Calculated properties

Within DD-r2SCAN, the vacancy (VGe) in diamond-cubic Ge (#227) (M_tot = 1 μ_B at q = -3, M_tot = 0 μ_B at q = -4) (remark: one charge would lose its carrier to a band) is found to have a mass-weighted displacement ΔQ between charge states -3 and -4 of 2.06 amu^½ Å and a largest atom displacement on changing charge state, -3/-4 of 0.08 angstrom.

the reaction ring-C6* → chain-C6* on Si-terminated MnP-type RhSi(011) (axes b < a < c) (chain-C6: a chain of bare carbon atoms, ring-C6: a ring of bare carbon atoms) was studied in harmonic transition-state theory on rev-vdW-DF2 (remark: this method missed its lab check on barriers), where its log₁₀ of the forward rate constant kf (s⁻¹) at 200 °C equals 6.6, its log₁₀ of the forward rate constant kf (s⁻¹) at 300 °C equals 7.8, its log₁₀ of the forward rate constant kf (s⁻¹) at 400 °C equals 8.7 and its log10 of the reverse rate constant in s⁻¹ at 300 °C equals 1.3.